Computed values

When the (100) orthorhombic YBO₂Se surface [Cmc2₁, #36] (11.2 Å thick layer) is calculated with vdW-DF, the computed minimum direct band gap is 2.948 eV. When tetragonal Sc₄CS₃ [I4/mmm, #139] is calculated with HSE06 hybrid DFT, the D(E) averaged from about 0.2 eV below to about 0.2 eV above EF is 0.301 states/eV per atom.